Calculated properties

Compound & Symmetry & System & Theory & Remark & ΔHf [eV/atom] & lab value \\
\hline
α-WB & #141 & - & SevenNet-0 (machine-learned potential) & - & -0.47 & formation enthalpy = -66.1 kJ/mol (tetragonal, 298 K) \\
Al2SiO5 & Pnnm & - & PBE+D3(BJ) & doubtful: it includes the strain energy of another functional's geometry & -2.95 & formation enthalpy = -2590.3 kJ/mol (andalusite, 298 K) \\
cubic Zn3SnTe4 & #221 & - & DFT-PBEsol & - & -0.16 & - \\
LiRuGa2 & Fm-3m & - & DFT (LDA) & doubtful: it includes the strain energy of another functional's geometry & -0.34 & - \\
rhombohedral BiSbSTe2 & #160 & - & PBE+D3(BJ) & - & -0.24 & - \\
monoclinic Hf3S4 & #12 & - & PET-MAD-S 1.6 (machine-learned potential) & - & -1.68 & - \\
rhombohedral Ga3Al2As2Sb3 & #160 & - & DFT (LDA) & doubtful: it includes the strain energy of another functional's geometry & -0.23 & - \\
trigonal Cd3Se2Te & #156 & - & DFT (LDA) & doubtful: it includes the strain energy of another functional's geometry & -0.46 & - \\
monoclinic W3MoS5Se3 & #6 & - & rev-vdW-DF2 & - & -0.84 & - \\
tetragonal ordered Si0.5Ge2.5N4 & #82 & - & DFT-PBEsol & - & -0.28 & - \\
orthorhombic RuNi2Si6 & #71 & - & DFT-r2SCAN & doubtful: it includes the strain energy of another functional's geometry & -0.39 & - \\
orthorhombic AuHO2 & #31 & - & DFT-PBE & doubtful & -0.26 & - \\
hexagonal EuAg5 & #191 & - & DFT-PBEsol & - & -0.17 & - \\
monoclinic ordered Sc0.6In0.4N & #12 & - & DFT-PBEsol & doubtful: it includes the strain energy of another functional's geometry & -1.13 & - \\
monoclinic MoReS2Se2 & #8 & 2D sheet, 1-layer & DFT (LDA) & doubtful: it includes the strain energy of another functional's geometry & -0.55 & - \\
trigonal Mo4S2Se5Te & #156 & - & PET-OMat-S+D3(BJ) (machine-learned potential) & - & -0.70 & - \\